Within r2SCAN+rVV10 with HSE06 band edges, K on Pb's site in galena (PbS) [Fm-3m] (remark: this method missed its lab check) is found to have a max. stable charge state q of 0.00 e and a lowest value of q among the stable charge states of -1 e. Br on Se's site in rhombohedral Bi2Se3 [R-3m] (on the 6c site with 3 Bi neighbours at a mean 2.85 Å) was studied in r2SCAN+rVV10 with HSE06 band edges (remark: a further charge may be stable; this method missed its lab check), where its max. stable charge state q equals 1 e and its lowest value of q among the stable charge states equals 0.00 e.